Computed values

With rev-vdW-DF2, we obtain for the band of the Si-O stretch of OH bonded to Al and Si (one mode per cell) at the reacting site before the step Al-O-H* + HfCl4 → Al-O-HfCl3* + HCl (earlier: AlMe3 monomer binds at O-H and loses Me as CH4, then H2O replaces the grafted group's Me with OH, releasing CH4 (twice)) on (101) surface of α-cristobalite SiO2 with 4.9 Q³ silanols/nm² (A_cell = 1.6 nm²) (remark: not checked against measurements; less sure, as it couples to atoms that were held) a surface-normal component of the infrared intensity per cell of 17 km/mol.